Computed values

ωB97M-V/SMD//B3LYP-D4 gives the Ge-Ge bond of the germanium cluster model GeH2(OH)-GeH3 undergoing oxidation by H2O2 plus HF in aqueous solution (multi-step oxidation pathway, 3 extra explicit waters, 1 mol L⁻¹ pre-associated etchant) (remark: this method missed its lab check; probably too high, as this functional overestimates saddles with a long O-O bond) an electronic energy of the second transition state relative to the separated reactants (Ge-F forms, Ge-O forms, Ge-Ge breaks, O-O breaks and H transfer) of 86.2 kJ/mol.